Task: estimate the r2SCAN+rVV10 result for the reaction O-H* + RuO4 → O-RuO3(OH)* at a full inhibitor layer of 2,2,6,6-tetramethyl-3,5-heptanedione (enol) (bound by Hthd + OH* → C11H19O2* + H2O; 1.4 per nm²) on amorphous SiO2 with 4.1 OH per nm² (1.45 nm² cell) (remark: not checked against measurements; one patch of a glass that a learned potential made; the reference layer relaxed to a lower form; the slab has a lower form).
Answer: transition-state energy (relative to the separated reactants) 0.98 eV, activation barrier (from the adsorbed state) 1.49 eV, shift of the transition-state energy by the inhibitor (inhibited less uninhibited surface, each at its best site) 0.34 eV and reaction energy (from the separated reactants to the adsorbed products) 0.57 eV